Relaxed structures from a DFT study of a Si dangling bond (backed by three Si) near the interface of HfSiO4 on Si(001)

They can include metastable forms and reference structures, such as a clean host or a free molecule. Learned potentials proposed many of the starting structures, and made any amorphous part.

A reaction's end (H5Hf19O88Si123, charge -1), relaxed in r2SCAN:
235
Lattice="10.8885 0 0 0 10.8885 0 -1.2979 0.0441 32.6726" pbc="T T T"
O 1.19 3.936 0.048
O 9.242 1.43 0.126
O 3.582 6.812 0.052
Si 0.244 5.226 0.45
Si 4.819 5.775 0.431
Si 5.628 10.244 0.442
Si 8.103 2.5 0.627
Si 7.428 8.645 0.618
Si 10.346 0.349 0.682
Si 2.266 2.887 0.738
Si 2.551 7.924 0.725
Si 9.321 4.183 1.728
Si 6.477 1.237 1.754
Si 6.443 6.872 1.791
Si 3.841 9.53 1.847
Si 3.833 4.15 1.889
Si 9.186 9.568 1.871
Si 1.034 1.415 2.039
Si 1.099 6.726 2.054
Si 5.176 2.679 3.131
Si 7.876 5.484 3.086
Si 10.551 8.172 3.214
Si 2.459 10.885 3.222
Si 7.85 0.024 3.271
Si 10.571 2.846 3.287
Si 5.118 8.149 3.28
Si 2.498 5.427 3.379
Si 6.541 4.074 4.482
Si 3.799 1.385 4.569
Si 9.214 1.423 4.598
Si 9.182 6.816 4.558
Si 1.072 9.524 4.561
Si 6.495 9.532 4.617
Si 1.072 4.102 4.682
Si 3.812 6.826 4.695
Si 10.605 0.029 5.913
Si 7.852 2.763 5.941
Si 5.202 5.413 5.931
Si 5.136 0.024 5.954
Si 2.435 2.707 5.977
Si 10.564 5.49 5.956
Si 2.41 8.197 5.982
Si 7.856 8.165 5.961
Si 1.067 1.353 7.331
Si 6.504 1.386 7.304
Si 3.805 4.09 7.303
Si 9.211 4.111 7.311
Si 1.041 6.838 7.32
Si 6.518 6.782 7.326
Si 3.776 9.562 7.335
Si 9.243 9.55 7.28
Si -0.325 2.732 8.646
Si 2.412 5.458 8.639
Si 7.866 10.887 8.639
Si 2.436 0.029 8.719
Si 5.151 2.737 8.667
Si 7.884 5.459 8.715
Si -0.298 8.207 8.674
Si 5.135 8.15 8.651
Si 9.204 1.365 10.011
Si 1.033 4.105 9.988
Si 3.755 6.815 10.024
Si 6.522 9.493 9.999
Si 3.818 1.405 10.062
Si 6.5 4.089 10.052
Si 9.245 6.854 10.053
Si 1.063 9.536 10.063
Si -0.325 0.018 11.381
Si 7.852 2.703 11.398
Si 2.451 2.801 11.355
Si -0.273 5.489 11.368
Si 5.137 5.487 11.38
Si 2.423 8.167 11.431
Si 7.877 8.188 11.42
Si 5.196 10.895 11.352
Si 1.102 1.393 12.634
Si 9.223 4.121 12.673
Si 3.758 4.18 12.746
Si 3.834 9.565 12.72
Si 6.528 1.3 12.778
Si 1.058 6.813 12.827
Si 6.484 6.826 12.769
Si 9.228 9.563 12.809
Si 4.492 2.13 13.497
Si -0.232 2.777 13.922
Si 2.417 0.026 14.005
Si 7.819 5.388 14.06
Si 5.18 8.261 14.134
Si 2.485 5.512 14.195
Si -0.346 8.158 14.171
Si 7.874 10.894 14.212
Si 9.321 1.493 15.31
H 5.742 3.18 15.305
Si 1.078 4.062 15.392
Si 9.071 6.811 15.44
Si 1.114 9.546 15.403
Si 3.604 1.358 15.52
Si 3.877 6.897 15.554
Si 6.529 9.541 15.667
Si 6.714 4.2 15.792
Si -0.138 0.211 16.61
Si -0.444 5.332 16.588
Si 5.636 5.994 16.804
Si 2.738 8.544 16.812
Si 4.896 10.821 16.808
Si 1.999 2.46 16.877
Si 8.457 3.027 16.868
Si 7.344 7.625 16.896
O 9.535 4.187 17.347
O 0.891 1.289 17.396
O 3.856 9.663 17.533
H 9.959 10.378 17.639
O 0.368 6.251 17.657
O 5.373 0.834 18.107
O 8.267 2.061 18.141
H 5.251 5.72 18.209
O 2.119 8.225 18.308
O 2.367 3.008 18.363
O 7.674 7.609 18.515
Hf 0.606 7.195 19.314
O 3.166 0.661 19.626
Si 4.799 1.016 19.601
O 9.939 8.587 19.796
O -0.285 0.475 19.863
Hf 3.218 9.427 19.855
Hf 8.867 1.745 19.987
Hf 1.523 2.104 19.956
O 9.832 5.908 20.011
O 4.168 7.75 20.144
O 5.107 2.462 20.232
O -0.103 3.274 20.171
O 7.534 0.407 20.32
O 4.339 5.062 20.269
O 1.951 6.264 20.34
Hf 8.267 7.32 20.365
O 1.299 9.242 20.35
O 8.338 3.663 20.476
Si -0.2 9.865 20.526
O 5.221 10.555 20.471
Si 9.732 4.413 20.729
Si 3.517 6.379 20.761
Si 4.247 3.626 21.009
O 2.711 3.169 21.087
O 7.616 9.009 21.285
Si 6.636 10.383 21.446
O 7.061 6.246 21.662
O 1.396 0.967 21.906
O 9.353 1.683 22.141
O 3.185 9.777 22.062
O -0.603 9.921 22.088
O 9.981 4.758 22.305
O 3.614 6.565 22.346
O 9.306 7.383 22.368
O 4.913 3.889 22.502
O 5.749 9.262 22.612
Si 2.679 0.309 22.72
O 6.926 0.584 22.667
O 3.849 1.366 22.93
Si 8.028 1.684 23.143
Si 9.668 6.053 23.235
Hf 7.351 8.02 23.198
Hf -0.165 0.417 23.328
Hf 6.557 5.063 23.32
Hf 4.129 8.213 23.31
O 7.338 3.122 23.387
O 5.743 6.979 23.896
O 2.081 8.008 24.028
O 8.255 5.905 24.063
O 1.871 10.914 24.116
Hf 4.597 2.691 24.199
O 0.043 6.198 24.21
O 8.91 1.006 24.374
O 7.85 9.146 24.676
Si 1.351 6.831 24.892
O 5.699 1.31 25.019
O -0.218 10.035 24.969
O 5.631 4.401 25.174
O 2.449 5.674 25.218
O 3.991 9.213 25.162
O 3.027 3.123 25.326
Hf 1.76 9.444 25.729
Hf 8.875 10.327 25.803
Si 2.539 4.394 26.206
O 0.98 7.69 26.215
Si 5.924 1.103 26.583
Si 4.546 9.27 26.687
O 7.458 0.686 26.93
O 1.08 4.275 26.933
O -1.041 1.182 26.96
O 5.674 8.17 27.065
O 5.073 10.735 27.081
Hf 5.721 4.429 27.211
O 1.222 10.633 27.232
O 5.631 2.5 27.305
O 3.597 4.616 27.446
O 8.994 9.178 27.413
O 3.177 9.102 27.52
O 7.64 4.718 27.735
Si 0.222 0.778 27.828
O 1.144 2.02 28.402
O 5.201 6.15 28.643
Si 5.815 7.656 28.623
Hf 8.421 1.1 28.686
Hf 0.611 4.099 28.781
O 9.58 3.209 28.892
Si 8.488 8.894 28.912
Si 8.658 4.602 28.988
O 7.398 7.68 29.002
O 3.553 0.852 29.06
O -0.911 5.613 29.055
O -0.577 0.303 29.192
O 5.261 3.814 29.542
O 7.852 10.269 29.474
Si 2.326 1.701 29.581
O 1.63 5.72 29.636
O 4.921 8.574 29.585
Hf 3.691 5.051 29.698
Hf 3.359 9.782 29.664
O 7.181 2.08 29.781
O -1.072 8.511 29.825
O 2.422 3.314 29.895
O 1.63 8.776 29.928
O 7.733 4.555 30.329
Si 6.556 3.405 30.429
Hf 0.191 7.02 30.407
O 1.592 0.671 30.607
Hf 0.209 10.103 30.75
O 3.982 5.394 31.584
O 3.855 10.26 31.558
O -0.948 6.103 31.716
H 6.55 8.283 31.921
O 6.113 3.195 31.959
O -1.041 10.8 32.037
O 0.403 8.43 32.059
H 1.672 2.226 32.319

A reaction's end (H5Hf19O88Si123, charge -1), relaxed in r2SCAN:
235
Lattice="10.8885 0 0 0 10.8885 0 -1.2979 0.0441 32.6726" pbc="T T T"
O 1.194 3.913 0.043
O 9.237 1.402 0.122
O 3.578 6.787 0.058
Si 0.246 5.202 0.443
Si 4.818 5.752 0.434
Si 5.628 10.221 0.439
Si 8.101 2.476 0.626
Si 7.425 8.616 0.607
Si 10.343 0.324 0.678
Si 2.266 2.855 0.728
Si 2.547 7.903 0.722
Si 9.325 4.154 1.724
Si 6.478 1.21 1.754
Si 6.446 6.843 1.786
Si 3.843 9.501 1.845
Si 3.837 4.112 1.88
Si 9.185 9.535 1.86
Si 1.035 1.384 2.033
Si 1.096 6.698 2.047
Si 5.181 2.65 3.135
Si 7.879 5.454 3.079
Si 10.548 8.139 3.208
Si 2.458 10.851 3.218
Si 10.572 2.812 3.279
Si 5.118 8.114 3.271
Si 7.85 10.876 3.261
Si 2.494 5.384 3.359
Si 6.553 4.046 4.485
Si 3.8 1.346 4.564
Si 9.216 1.383 4.585
Si 9.184 6.782 4.555
Si 1.072 9.485 4.556
Si 6.495 9.495 4.605
Si 1.074 4.064 4.673
Si 3.809 6.777 4.67
Si 7.865 2.722 5.938
Si 5.199 5.382 5.923
Si 10.569 5.448 5.948
Si 5.14 10.867 5.943
Si 10.602 10.877 5.903
Si 2.435 2.669 5.97
Si 2.415 8.143 5.961
Si 7.854 8.131 5.954
Si 1.065 1.308 7.318
Si 6.509 1.343 7.289
Si 3.811 4.047 7.292
Si 9.229 4.067 7.313
Si 1.046 6.793 7.309
Si 6.511 6.754 7.316
Si 3.782 9.5 7.312
Si 9.242 9.513 7.274
Si 2.435 5.422 8.626
Si 7.874 10.863 8.636
Si -0.293 2.695 8.665
Si 5.156 2.686 8.653
Si 7.859 5.404 8.676
Si 5.151 8.135 8.673
Si -0.307 8.154 8.655
Si 2.416 10.828 8.672
Si 3.812 1.296 9.984
Si 9.21 1.331 10.021
Si 6.493 4.041 10.039
Si 1.097 4.064 10.002
Si 3.773 6.773 10.024
Si 9.201 6.802 10.004
Si 1.054 9.475 10.044
Si 6.531 9.507 10.029
Si 2.491 2.689 11.315
Si -0.306 5.439 11.307
Si 7.831 2.663 11.407
Si 5.148 5.429 11.379
Si 2.43 8.125 11.412
Si 7.878 8.144 11.414
Si -0.321 10.844 11.368
Si 5.17 10.864 11.38
Si 1.1 1.337 12.619
Si 3.843 4.003 12.709
Si 9.221 4.087 12.652
Si 1.014 6.752 12.714
Si 3.823 9.507 12.742
Si 6.48 1.311 12.841
Si 6.471 6.799 12.761
Si 9.234 9.513 12.801
Si -0.285 2.685 13.905
Si 2.266 5.184 13.878
Si 2.45 0.029 14.011
Si 7.863 5.405 14.043
Si -0.277 8.139 14.141
Si 5.162 2.736 14.227
Si 5.192 8.232 14.175
Si 7.828 10.818 14.217
H 3.04 6.123 14.96
Si 9.282 1.403 15.291
Si 0.994 3.953 15.372
Si 9.134 6.832 15.424
Si 1.186 9.53 15.396
Si 3.683 1.383 15.502
Si 6.597 4.09 15.571
Si 6.494 9.493 15.718
Si 4.069 7.105 15.873
Si -0.126 0.157 16.58
Si -0.475 5.295 16.565
Si 8.359 2.967 16.774
Si 5.758 5.895 16.838
Si 1.998 2.419 16.858
Si 7.401 7.586 16.887
Si 2.798 8.655 16.892
Si 4.906 10.86 16.893
O 9.374 4.199 17.226
O 0.912 1.229 17.338
H 10.003 10.309 17.624
O 0.341 6.151 17.688
O 3.789 9.844 17.716
O 5.361 0.951 18.147
O 8.213 2.076 18.109
H 5.513 5.503 18.247
O 2.318 2.998 18.344
O 2.07 8.291 18.326
O 7.701 7.631 18.508
Hf 0.59 7.208 19.281
Si 4.789 1.097 19.647
O 3.158 0.761 19.716
O 9.947 8.619 19.796
O -0.308 0.524 19.856
Hf 3.197 9.51 19.892
Hf 8.845 1.79 19.96
Hf 1.518 2.172 20
O 9.806 5.944 20.022
O 4.14 7.818 20.15
O -0.13 3.324 20.166
O 7.528 0.449 20.321
O 5.105 2.541 20.279
O 4.332 5.135 20.278
O 1.931 6.313 20.335
Hf 8.266 7.364 20.371
O 1.292 9.325 20.388
O 8.308 3.699 20.462
Si -0.214 9.914 20.525
O 5.213 10.62 20.49
Si 9.698 4.451 20.734
Si 3.496 6.447 20.762
Si 4.237 3.708 21.035
O 2.693 3.268 21.1
O 7.609 9.053 21.284
Si 6.63 10.428 21.449
O 7.058 6.289 21.672
O 1.378 1.035 21.933
O 9.332 1.736 22.134
O 3.183 9.846 22.101
O -0.634 9.98 22.085
O 9.938 4.789 22.311
O 3.584 6.625 22.348
O 9.299 7.428 22.376
O 4.891 3.969 22.53
O 5.743 9.303 22.611
Si 2.666 0.376 22.746
O 6.915 0.626 22.669
O 3.832 1.442 22.938
Si 8.014 1.73 23.141
Si 9.656 6.094 23.24
Hf 7.342 8.066 23.199
Hf -0.185 0.467 23.328
Hf 6.549 5.117 23.333
Hf 4.117 8.265 23.312
O 7.303 3.158 23.398
O 5.731 7.022 23.897
O 2.069 8.048 24.038
O 1.856 0.085 24.138
O 8.248 5.956 24.078
Hf 4.612 2.738 24.214
O 0.047 6.221 24.196
O 8.896 1.054 24.375
O 7.831 9.19 24.681
Si 1.34 6.866 24.896
O 5.683 1.325 25.025
O -0.232 10.074 24.966
O 5.634 4.447 25.194
O 2.439 5.715 25.237
O 3.98 9.251 25.166
O 3.034 3.164 25.332
Hf 1.744 9.478 25.726
Hf 8.864 10.368 25.801
Si 2.534 4.428 26.214
O 0.954 7.727 26.213
Si 5.911 1.124 26.589
Si 4.538 9.288 26.69
O 7.451 0.725 26.936
O 1.074 4.291 26.939
O -1.046 1.205 26.969
O 5.656 8.174 27.061
O 5.083 10.743 27.094
Hf 5.715 4.451 27.223
O 5.602 2.521 27.303
O 1.209 10.639 27.251
O 8.984 9.215 27.412
O 3.587 4.644 27.46
O 3.17 9.122 27.524
O 7.636 4.72 27.747
Si 0.213 0.792 27.838
O 1.142 2.031 28.405
Si 5.808 7.67 28.621
Hf 8.414 1.11 28.694
O 5.201 6.162 28.656
Hf 0.607 4.105 28.785
O 9.576 3.214 28.908
Si 8.482 8.911 28.907
Si 8.652 4.606 29
O 7.394 7.696 28.991
O 3.56 0.866 29.061
O -0.919 5.619 29.058
O -0.584 0.318 29.202
O 7.845 10.279 29.484
Si 2.328 1.708 29.579
O 5.254 3.823 29.551
O 1.623 5.724 29.643
O 4.917 8.59 29.583
Hf 3.685 5.059 29.7
Hf 3.351 9.793 29.659
O 7.169 2.088 29.783
O -1.077 8.515 29.817
O 2.418 3.319 29.902
O 1.627 8.771 29.927
O 7.726 4.56 30.342
Si 6.547 3.41 30.437
Hf 0.18 7.017 30.404
O 1.599 0.66 30.593
Hf 0.209 10.097 30.74
O 3.985 5.384 31.588
O 3.849 10.256 31.559
O -0.948 6.084 31.713
H 6.545 8.251 31.91
O 6.109 3.184 31.966
O -1.038 10.782 32.036
O 0.402 8.416 32.057
H 1.662 2.193 32.305

A reaction's end (H5Hf19O88Si123, charge -1), relaxed in r2SCAN:
235
Lattice="10.8885 0 0 0 10.8885 0 -1.2979 0.0441 32.6726" pbc="T T T"
O 9.28 1.46 0.136
O 1.243 3.961 0.058
O 3.627 6.846 0.061
Si 0.277 5.24 0.446
Si 4.855 5.794 0.408
Si 5.647 10.265 0.415
Si 8.132 2.525 0.624
Si 7.465 8.682 0.603
Si 10.377 0.372 0.686
Si 2.32 2.908 0.736
Si 2.571 7.946 0.703
Si 6.51 1.259 1.748
Si 9.36 4.205 1.724
Si 6.486 6.898 1.766
Si 3.868 9.554 1.832
Si 3.883 4.179 1.89
Si 9.217 9.597 1.875
Si 1.079 1.439 2.031
Si 1.135 6.749 2.046
Si 5.233 2.717 3.136
Si 7.926 5.524 3.074
Si 2.508 0.028 3.218
Si 10.597 8.205 3.21
Si 7.888 0.057 3.269
Si 10.62 2.874 3.28
Si 5.162 8.18 3.258
Si 2.545 5.46 3.37
Si 6.605 4.12 4.486
Si 3.85 1.42 4.563
Si 9.264 1.455 4.592
Si 9.231 6.851 4.554
Si 1.122 9.558 4.559
Si 6.536 9.562 4.607
Si 1.122 4.136 4.672
Si 3.864 6.86 4.683
Si -0.23 0.069 5.912
Si 5.19 0.061 5.949
Si 7.924 2.807 5.945
Si 5.262 5.466 5.932
Si 10.621 5.527 5.949
Si 2.493 2.751 5.969
Si 2.47 8.234 5.977
Si 7.907 8.206 5.953
Si 1.127 1.401 7.324
Si 6.565 1.43 7.293
Si 3.871 4.133 7.295
Si 9.288 4.154 7.326
Si 6.577 6.838 7.336
Si 1.099 6.875 7.313
Si 3.836 9.6 7.334
Si 9.295 9.588 7.275
Si 7.932 0.058 8.636
Si 2.493 5.51 8.634
Si 2.488 0.068 8.706
Si -0.228 2.784 8.674
Si 5.225 2.789 8.665
Si 7.943 5.502 8.711
Si -0.243 8.243 8.664
Si 5.206 8.221 8.681
Si 3.884 1.442 10.036
Si 9.278 1.412 10.013
Si 1.159 4.157 10.02
Si 3.823 6.864 10.034
Si 9.303 6.89 10.048
Si 1.114 9.584 10.041
Si 6.592 9.59 10.032
Si 6.569 4.136 10.059
Si -0.264 0.051 11.377
Si 5.25 0.083 11.396
Si 7.928 2.75 11.404
Si 2.547 2.822 11.383
Si -0.195 5.534 11.376
Si 5.194 5.514 11.394
Si 2.481 8.242 11.407
Si 7.943 8.24 11.423
Si 1.158 1.419 12.636
Si 9.323 4.144 12.677
Si 3.875 9.62 12.732
Si 6.592 1.4 12.837
Si 3.888 4.165 12.816
Si 1.123 6.901 12.791
Si 6.545 6.877 12.754
Si 9.287 9.608 12.813
Si 2.477 0.093 14.037
Si -0.163 2.774 13.965
Si 7.914 5.447 14.024
Si 2.513 5.567 14.138
Si 5.221 8.297 14.133
Si 7.948 0.041 14.25
Si 5.237 2.771 14.203
Si -0.253 8.247 14.184
Si 9.457 1.458 15.397
Si 1.13 4.128 15.359
Si 9.145 6.87 15.413
Si 3.747 1.434 15.485
Si 6.668 4.113 15.543
Si 3.902 6.915 15.523
Si 1.179 9.655 15.47
Si 6.576 9.545 15.675
Si -0.452 5.331 16.556
H 3.825 4.143 16.667
Si 5.679 5.917 16.672
Si 8.402 3 16.787
Si 2.715 3.15 16.783
Si 2.762 8.541 16.816
Si 4.925 10.807 16.823
Si -0.07 0.2 16.858
Si 7.365 7.581 16.856
O 9.411 4.236 17.228
O 3.887 9.637 17.5
H 9.856 10.157 17.531
O 0.354 6.207 17.654
O 0.831 1.078 17.867
O 5.371 0.808 18.126
O 8.156 2.106 18.1
H 5.326 5.585 18.076
O 2.095 8.203 18.28
O 2.386 3.064 18.359
O 7.633 7.538 18.478
Hf 0.555 7.178 19.307
O 3.137 0.596 19.586
Si 4.76 0.962 19.613
Hf 1.401 1.968 19.703
O 9.85 8.492 19.819
O -0.551 0.367 19.919
Hf 3.144 9.394 19.887
Hf 8.734 1.723 19.965
O 9.784 5.849 19.979
O -0.21 3.178 20.081
O 4.112 7.706 20.113
O 5.051 2.411 20.238
O 4.237 5 20.23
O 7.381 0.398 20.305
Hf 8.197 7.235 20.345
O 1.189 9.222 20.3
O 1.883 6.263 20.351
O 8.261 3.652 20.489
O 5.132 10.472 20.47
Si -0.33 9.789 20.553
Si 9.695 4.346 20.691
Si 3.464 6.336 20.735
O 2.596 3.042 20.982
Si 4.1 3.551 20.962
O 7.544 8.95 21.252
Si 6.553 10.313 21.428
O 6.954 6.204 21.638
O 1.284 0.873 21.841
O 3.095 9.713 22.044
O 9.234 1.63 22.123
O -0.683 9.812 22.132
O 9.978 4.691 22.266
O 3.576 6.519 22.323
O 9.22 7.292 22.34
O 4.777 3.848 22.466
O 5.673 9.181 22.594
Si 2.573 0.263 22.668
O 6.848 0.476 22.677
O 3.763 1.296 22.901
Si 7.919 1.612 23.131
Si 9.605 5.964 23.204
Hf 7.282 7.954 23.174
Hf -0.249 0.381 23.283
Hf 6.45 5.004 23.266
Hf 4.062 8.153 23.309
O 7.174 3.029 23.355
O 5.68 6.921 23.9
O 8.183 5.78 24.008
O 2.003 7.966 24.002
Hf 4.534 2.626 24.142
O 1.786 10.877 24.079
O -0.036 6.151 24.201
O 8.818 0.964 24.364
O 7.806 9.064 24.661
Si 1.275 6.792 24.873
O 5.626 1.261 25.013
O -0.284 10.013 24.962
O 5.566 4.355 25.149
O 2.391 5.649 25.199
O 3.909 9.171 25.163
O 2.986 3.092 25.298
Hf 1.675 9.419 25.689
Hf 8.803 10.283 25.773
Si 2.504 4.364 26.177
O 0.913 7.661 26.194
Si 5.865 1.067 26.573
Si 4.478 9.239 26.682
O 7.398 0.636 26.92
O 9.793 1.16 26.943
O 1.047 4.246 26.915
O 5.622 8.15 27.055
O 5.007 10.704 27.079
Hf 5.685 4.395 27.162
O 1.184 10.618 27.205
O 5.609 2.468 27.304
O 3.564 4.586 27.422
O 8.955 9.159 27.405
O 3.129 9.065 27.542
O 7.604 4.704 27.7
Si 0.176 0.759 27.8
O 1.1 1.998 28.386
O 5.17 6.118 28.621
Si 5.777 7.628 28.607
Hf 8.377 1.075 28.66
Hf 0.579 4.082 28.759
O 9.548 3.204 28.861
Si 8.625 4.597 28.95
Si 8.447 8.876 28.9
O 3.509 0.829 29.047
O -0.941 5.608 29.033
O 7.361 7.66 28.988
O -0.616 0.285 29.171
O 7.815 10.25 29.471
Si 2.283 1.682 29.562
O 5.226 3.781 29.552
O 1.604 5.706 29.62
O 4.888 8.535 29.589
Hf 3.335 9.756 29.637
Hf 3.669 5.026 29.671
O 7.168 2.066 29.788
O -1.11 8.497 29.818
O 2.385 3.296 29.874
O 1.597 8.763 29.912
O 7.705 4.557 30.296
Si 6.541 3.398 30.417
Hf 0.168 7.01 30.369
O 1.552 0.667 30.606
Hf 0.179 10.093 30.724
O 3.855 10.266 31.542
O 3.978 5.395 31.561
O -0.948 6.1 31.708
H 6.604 8.325 31.91
O 6.132 3.211 31.963
O 0.405 8.422 32.046
O -1.034 10.794 32.044
H 1.73 2.248 32.32

A reaction's end (H5Hf19O88Si123, charge -1), relaxed in HSE06:
235
Lattice="10.8885 0 0 0 10.8885 0 -1.2979 0.0441 32.6726" pbc="T T T"
O 1.195 3.936 0.098
O 3.592 6.811 0.09
O 9.253 1.423 0.162
Si 4.825 5.769 0.445
Si 0.248 5.226 0.475
Si 5.625 10.245 0.462
Si 8.113 2.495 0.64
Si 10.354 0.34 0.708
Si 2.553 7.921 0.738
Si 7.426 8.654 0.651
Si 2.273 2.886 0.771
Si 9.324 4.183 1.743
Si 6.481 1.24 1.772
Si 6.445 6.872 1.807
Si 3.842 4.153 1.916
Si 3.841 9.528 1.866
Si 9.185 9.572 1.902
Si 1.038 1.412 2.064
Si 1.099 6.731 2.073
Si 7.882 5.489 3.098
Si 5.188 2.685 3.158
Si 10.552 8.174 3.236
Si 2.464 10.883 3.243
Si 7.849 0.029 3.29
Si 10.573 2.848 3.3
Si 5.119 8.15 3.291
Si 2.501 5.431 3.395
Si 6.556 4.088 4.505
Si 3.801 1.387 4.584
Si 9.215 1.429 4.609
Si 9.182 6.819 4.575
Si 1.073 9.527 4.58
Si 6.492 9.535 4.627
Si 1.072 4.105 4.692
Si 3.812 6.832 4.706
Si 10.604 0.037 5.922
Si 5.208 5.432 5.944
Si 5.137 0.026 5.965
Si 2.434 2.712 5.986
Si 7.868 2.771 5.958
Si 10.565 5.491 5.967
Si 2.413 8.2 5.994
Si 7.853 8.171 5.97
Si 1.062 1.361 7.34
Si 6.506 1.398 7.304
Si 3.81 4.1 7.3
Si 9.227 4.115 7.335
Si 1.04 6.841 7.325
Si 6.517 6.803 7.348
Si 3.776 9.566 7.346
Si 9.239 9.558 7.283
Si 7.871 0.023 8.64
Si 2.429 5.469 8.638
Si 2.418 0.022 8.719
Si -0.299 2.744 8.687
Si 5.157 2.754 8.666
Si 7.873 5.455 8.715
Si -0.308 8.208 8.668
Si 5.138 8.182 8.689
Si 3.805 1.414 10.029
Si 9.198 1.379 10.028
Si 1.091 4.12 10.02
Si 3.752 6.823 10.039
Si 9.232 6.848 10.032
Si 6.524 9.557 10.025
Si 6.489 4.097 10.068
Si 1.042 9.538 10.057
Si -0.334 0.015 11.378
Si 5.171 0.057 11.369
Si 7.828 2.708 11.419
Si 2.471 2.786 11.388
Si -0.278 5.489 11.36
Si 5.116 5.477 11.405
Si 2.399 8.173 11.423
Si 7.871 8.191 11.398
Si 1.071 1.401 12.641
Si 9.246 4.104 12.659
Si 6.48 6.839 12.746
Si 3.813 9.577 12.691
Si 6.488 1.343 12.847
Si 3.809 4.127 12.831
Si 1.041 6.809 12.809
Si 9.204 9.558 12.778
Si 2.418 0.052 13.984
Si -0.33 2.691 13.968
Si 7.848 5.411 14.012
Si -0.338 8.197 14.141
Si 5.154 8.274 14.101
Si 5.153 2.752 14.23
Si 2.415 5.473 14.194
Si 7.894 10.896 14.204
Si 9.068 1.628 15.399
Si 0.967 4.041 15.398
Si 9.052 6.857 15.397
Si 1.064 9.649 15.393
Si 3.637 1.406 15.48
Si 6.581 4.132 15.54
Si 3.78 6.948 15.48
Si 6.511 9.526 15.636
Si -0.279 0.31 16.524
Si -0.54 5.362 16.579
Si 5.538 5.948 16.619
Si 1.953 2.456 16.845
Si 2.681 8.602 16.772
Si 4.886 10.819 16.786
Si 7.277 7.571 16.854
O 0.839 1.3 17.312
Si 7.915 3.552 17.433
O 9.326 4.397 17.396
O 3.825 9.68 17.496
O 0.339 6.276 17.606
H 9.928 10.388 17.573
H 5.126 5.578 17.994
O 5.358 0.824 18.09
O 8.255 2.134 18.149
O 2.359 2.954 18.336
O 2.089 8.248 18.267
H 7.083 4.288 18.429
O 7.63 7.543 18.468
Hf 0.609 7.171 19.279
O 3.177 0.638 19.626
Si 4.807 0.996 19.591
O -0.264 0.439 19.839
O 9.936 8.557 19.764
Hf 3.208 9.407 19.824
Hf 8.892 1.715 19.961
Hf 1.548 2.091 19.955
O 9.848 5.88 20.01
O 4.175 7.737 20.061
O 5.115 2.441 20.221
O -0.078 3.255 20.159
O 7.565 0.372 20.302
O 4.373 5.05 20.252
O 1.984 6.239 20.265
Hf 8.262 7.281 20.315
O 1.298 9.191 20.345
O 8.382 3.618 20.526
Si -0.195 9.829 20.5
O 5.24 10.54 20.453
Si 9.767 4.388 20.738
Si 3.54 6.375 20.702
Si 4.27 3.617 20.991
O 2.735 3.164 21.069
O 7.609 8.964 21.246
Si 6.656 10.356 21.416
O 7.084 6.218 21.648
O 1.406 0.947 21.894
O 3.199 9.761 22.046
O 9.369 1.646 22.134
O -0.596 9.894 22.059
O -0.853 4.747 22.304
O 3.622 6.602 22.282
O 9.311 7.358 22.341
O 4.927 3.873 22.489
O 6.946 0.55 22.643
O 5.766 9.239 22.596
Si 2.685 0.286 22.706
O 3.842 1.349 22.935
Si 8.041 1.65 23.126
Si 9.688 6.042 23.217
Hf 7.366 7.991 23.163
Hf -0.162 0.384 23.303
Hf 6.585 5.032 23.299
Hf 4.148 8.201 23.305
O 7.347 3.083 23.377
O 5.756 6.948 23.862
O 8.277 5.877 24.04
O 2.107 7.985 24.038
O 1.869 10.883 24.093
Hf 4.6 2.679 24.186
O 0.053 6.204 24.201
O 8.917 0.971 24.359
O 7.882 9.096 24.657
Si 1.36 6.818 24.894
O 5.692 1.302 25.02
O -0.213 10.018 24.959
O 5.649 4.379 25.164
O 2.446 5.656 25.225
O 3.99 9.2 25.174
O 3.042 3.117 25.324
Hf 1.758 9.434 25.716
Hf 8.875 10.293 25.787
Si 2.549 4.378 26.209
O 0.987 7.681 26.209
Si 5.929 1.091 26.576
Si 4.537 9.271 26.699
O 7.457 0.651 26.918
O 1.098 4.25 26.942
O -1.049 1.162 26.966
O 5.658 8.169 27.082
O 5.067 10.735 27.084
Hf 5.731 4.417 27.198
O 1.221 10.636 27.21
O 5.665 2.489 27.303
O 3.612 4.6 27.446
O 8.994 9.164 27.416
O 3.175 9.108 27.537
O 7.645 4.715 27.737
Si 0.219 0.762 27.827
O 1.132 2.001 28.416
O 5.198 6.136 28.646
Si 5.804 7.644 28.632
Hf 8.42 1.08 28.674
Hf 0.611 4.084 28.782
O 9.581 3.199 28.881
Si 8.485 8.882 28.911
Si 8.659 4.586 28.985
O 7.387 7.679 29.006
O 3.533 0.832 29.089
O -0.909 5.593 29.069
O -0.577 0.282 29.188
O 7.858 10.256 29.475
Si 2.307 1.683 29.597
O 5.268 3.802 29.559
O 1.627 5.702 29.647
O 4.909 8.548 29.603
Hf 3.696 5.029 29.707
Hf 3.357 9.765 29.683
O 7.194 2.066 29.782
O -1.079 8.492 29.833
O 2.414 3.297 29.895
O 1.619 8.777 29.94
O 7.74 4.537 30.328
Si 6.568 3.385 30.432
Hf 0.183 7.002 30.413
O 1.57 0.669 30.631
Hf 0.194 10.092 30.759
O 3.969 5.382 31.598
O 3.853 10.251 31.582
O -0.939 6.09 31.738
O 6.137 3.178 31.964
H 6.553 8.297 31.956
O 0.413 8.414 32.066
O -1.039 10.776 32.07
H 1.67 2.233 32.344
